Simulation summary

Formula	System	Method	Remark	Result
the reaction Al(CH3)2Cl* → Al(CH3)2* + Cl* on Al/Ni-terminated NiAl(110)	-	optB88-vdW//rev-vdW-DF2	the same calculation in rev-vdW-DF2 missed its lab check; the saddle has no imaginary mode on a rigid slab	transition-state energy relative to the adsorbed reactant 0.27 eV; ETS − E(gas-phase reactant) -0.95 eV
the reaction CCN* → CN* + C* on Si-terminated PtSi(011) (axes b < a < c)	-	RPBE//rev-vdW-DF2	the surface itself rearranges	transition-state energy relative to the adsorbed reactant 2.39 eV
reaction C2H6* → 2 CH3* on Al-terminated θ-CuAl2(001)	-	optB88-vdW//rev-vdW-DF2	the same calculation in rev-vdW-DF2 missed its lab check	transition-state energy relative to the adsorbed reactant 2.76 eV; ETS − E(gas-phase reactant) 2.51 eV
decomposition of adsorbed CCHCHCHC to adsorbed CHCHCHC and adsorbed atomic carbon on the Rh(111) surface	-	rev-vdW-DF2	this method missed its lab check	transition-state energy relative to the adsorbed reactant 1.68 eV
step CuO(L)* → Cu(L)* + O* on Cu(111) (L = N,N'-dimethylacetamidinate)	Me-amd: N,N'-dimethylacetamidinate	optB88-vdW//rev-vdW-DF2	the same calculation in rev-vdW-DF2 missed its lab check	transition-state energy relative to the adsorbed reactant 0.76 eV
dissociation of adsorbed CH3CHCH2 into CH3CCH2* and H* on Al-terminated RuAl(100)	-	r2SCAN+rVV10//rev-vdW-DF2	the same calculation in rev-vdW-DF2 missed its lab check	transition-state energy relative to the adsorbed reactant 0.89 eV; ETS − E(gas-phase reactant) 0.17 eV
decomposition of *CHC to *CH and *C on O-modified Ru(0001) (O adatom coverage 3.9 nm⁻²)	surface cell area 1.02 nm²	optB88-vdW//rev-vdW-DF2	the same calculation in rev-vdW-DF2 missed its lab check on clean surfaces' barriers	transition-state energy relative to the adsorbed reactant 1.23 eV; Ea of the reverse step, with the products adsorbed apart as the reference 0.96 eV; difference in gas-referenced transition-state energy between the covered and clean surfaces (covered − clean) 0.85 eV
C2H5* → CH3* + CH2* on Si-terminated IrSi(011) (lattice parameters b < a < c)	-	optB88-vdW//rev-vdW-DF2	the same calculation in rev-vdW-DF2 missed its lab check	transition-state energy relative to the adsorbed reactant 2.05 eV
CH2OH(ad) → CHOH(ad) + H(ad) on β-Mo2N(001) (Mo/N-terminated)	-	optB88-vdW//rev-vdW-DF2	the same calculation in rev-vdW-DF2 missed its lab check; the program warned about an electronic state	transition-state energy relative to the adsorbed reactant 0.77 eV
Ir(acac)3* → Ir(CH3C(O)CC(CH3)O)(acac)2* + H* on Ir(111)	acac: acetylacetonate	rev-vdW-DF2	this method missed its lab check	transition-state energy relative to the adsorbed reactant 0.50 eV; ETS − E(gas-phase reactant) -1.72 eV
SiCl2OCH(CH3)2* dissociation to CH3CH(CH3)O* + SiCl2* on Si-terminated TiSi2 (C54) (111)	-	optB88-vdW//rev-vdW-DF2	the same calculation in rev-vdW-DF2 missed its lab check	transition-state energy relative to the adsorbed reactant 0.68 eV
SiH2OH* dissociation into SiH2* and OH* on W(110)	-	r2SCAN+rVV10//rev-vdW-DF2	the same calculation in rev-vdW-DF2 missed its lab check	transition-state energy relative to the adsorbed reactant 0.68 eV
COH* → OH* + C* on Co/Si-terminated CoSi(100)	-	rev-vdW-DF2	this method missed its lab check	transition-state energy relative to the adsorbed reactant 0.99 eV
the reaction SiICH3* → CH3* + SiI* on Si-terminated TaSi2(10-12)	-	optB88-vdW//rev-vdW-DF2	the same calculation in rev-vdW-DF2 missed its lab check; the surface itself rearranges	transition-state energy relative to the adsorbed reactant 0.90 eV
decomposition of surface-bound CHNCH to surface-bound HCN and CH on silicon-terminated tetragonal MoSi2(112)	-	RPBE//rev-vdW-DF2	the surface itself rearranges	transition-state energy relative to the adsorbed reactant 1.19 eV
decomposition of chemisorbed or physisorbed CH4 to surface-bound CH3 and H on Al/Co-terminated CoAl(110)	-	optB88-vdW//rev-vdW-DF2	the same calculation in rev-vdW-DF2 missed its lab check	transition-state energy relative to the adsorbed reactant 0.71 eV; ETS − E(gas-phase reactant) 0.56 eV
decomposition of chemisorbed or physisorbed CH3CCH to surface-bound CH2CCH and H on Al/Sc-terminated Al3Sc(111)	-	optB88-vdW//rev-vdW-DF2	the same calculation in rev-vdW-DF2 missed its lab check	transition-state energy relative to the adsorbed reactant 1.03 eV; ETS − E(gas-phase reactant) -1.21 eV
TiHCl3(ads) → TiCl3(ads) + H(ads) on Al-terminated γ-TiAl(110)	-	RPBE//rev-vdW-DF2	-	transition-state energy relative to the adsorbed reactant 0.59 eV
the reaction SiH2F2* → SiH2F* + F* on Si-terminated CoSi2(111)	-	r2SCAN+rVV10//rev-vdW-DF2	the same calculation in rev-vdW-DF2 missed its lab check	transition-state energy relative to the adsorbed reactant 0.85 eV; ETS − E(gas-phase reactant) 0.62 eV
reaction Ru(tmm)* → Ru* + tmm* on Ru/Si-terminated CsCl-type RuSi(110)	tmm: trimethylenemethane	optB88-vdW//rev-vdW-DF2	the same calculation in rev-vdW-DF2 missed its lab check	transition-state energy relative to the adsorbed reactant 1.75 eV
reaction Mo((CH3)3CN)(N(CH3)2)* → Mo((CH3)3CN)* + N(CH3)2* on Si-terminated Mo3Si(110)	-	RPBE//rev-vdW-DF2	-	transition-state energy relative to the adsorbed reactant 1.11 eV
*MoCl3 → *MoCl2 + *Cl over Mo(111)	-	rev-vdW-DF2	this method missed its lab check	transition-state energy relative to the adsorbed reactant 0.25 eV
reaction Ir(Me-amd)* → Ir* + Me-amd* on Al/Ir-terminated IrAl(110)	Me-amd: N,N'-dimethylacetamidinate	rev-vdW-DF2	this method missed its lab check	transition-state energy relative to the adsorbed reactant 0.42 eV
the reaction Ta(N(CH3)2)5* → Ta(CH3NCH2)(N(CH3)2)4* + H* on Al-terminated Al3Ta(110)	-	optB88-vdW//rev-vdW-DF2	the same calculation in rev-vdW-DF2 missed its lab check; the barrier may be too low, as DFT didn't follow the whole path	transition-state energy relative to the adsorbed reactant 1.11 eV; ETS − E(gas-phase reactant) 0.05 eV